CsCl-type zirconium cobalt | r2SCAN, for the best-conducting or the mean polarisation (remark: above a zero of ε1 at 1.28 eV that is too damped to count) | lowest plasmon energy for the electric field along the most conductive direction or averaged over directions: 14.19 eV
Co-Ga compound CoGa4 (R-3m) | r2SCAN, for the best-conducting or the mean polarisation | lowest plasmon energy for the electric field along the most conductive direction or averaged over directions: 14.55 eV
Hf2Ti3C4 (hafnium titanium carbide) (C2/m) | r2SCAN, for the best-conducting or the mean polarisation (remark: above a zero of ε1 at 0.75 eV that is too damped to count) | lowest plasmon energy for the electric field along the most conductive direction or averaged over directions: 21.18 eV
Sc-Rh-In compound Sc4RhIn (F-43m), wavelength: 633, thickness: 10 | PBEsol, for the best-conducting or the mean polarisation (remark: above a zero of ε1 at 0.51 eV that is too damped to count) | lowest plasmon energy for the electric field along the most conductive direction or averaged over directions: 12.48 eV
Nd-Ir-Ag compound Nd2IrAg (P2_1/m) | r2SCAN, for the best-conducting or the mean polarisation (remark: above a zero of ε1 at 1.61 eV that is too damped to count) | lowest plasmon energy for the electric field along the most conductive direction or averaged over directions: 11.92 eV
Ni7ZnAs2 (nickel zinc arsenide) (I4/mmm) | r2SCAN, for the best-conducting or the mean polarisation (remark: above a zero of ε1 at 5.10 eV that is too damped to count) | lowest plasmon energy for the electric field along the most conductive direction or averaged over directions: 17.08 eV
Hf3Si2 (hafnium silicide) (P4/mbm) | r2SCAN, for the best-conducting or the mean polarisation (remark: above a zero of ε1 at 1.18 eV that is too damped to count) | lowest plasmon energy for the electric field along the most conductive direction or averaged over directions: 18.75 eV
Sc-Zn compound Sc3Zn11 (Immm) | r2SCAN, for the best-conducting or the mean polarisation (remark: above a zero of ε1 at 2.15 eV that is too damped to count) | lowest plasmon energy for the electric field along the most conductive direction or averaged over directions: 13.14 eV
SrLa3Te4 (strontium lanthanum telluride) (Cmmm), wavelength: 633, thickness: 10 | PBEsol, for the best-conducting or the mean polarisation (remark: above a zero of ε1 at 1.46 eV that is too damped to count) | lowest plasmon energy for the electric field along the most conductive direction or averaged over directions: 9.99 eV
CaNiGe2 (calcium nickel germanide) (Cmcm) | r2SCAN, for the best-conducting or the mean polarisation (remark: above a zero of ε1 at 2.19 eV that is too damped to count) | lowest plasmon energy for the electric field along the most conductive direction or averaged over directions: 15.50 eV
Ca2La3N4 (calcium lanthanum nitride) (C2/m), wavelength: 633, thickness: 10 | r2SCAN, for the best-conducting or the mean polarisation | lowest plasmon energy for the electric field along the most conductive direction or averaged over directions: 0.71 eV | photon energy at which the interband ε2 reaches 1 for the best-conducting or the mean polarization: 1.28 eV
Y2Mo3Si4 (yttrium molybdenum silicide) (P2_1/c) | r2SCAN, for the best-conducting or the mean polarisation | lowest plasmon energy for the electric field along the most conductive direction or averaged over directions: 18.53 eV